Calculated properties

compound  symmetry  functional  result
Cs<sub>2</sub>TlAgF<sub>6</sub>  #166  r²SCAN  enthalpy of formation -2.28 eV/atom
RbFeTe2O8  C2/m  r2SCAN+U  net spin moment 0.00 μ_B/atom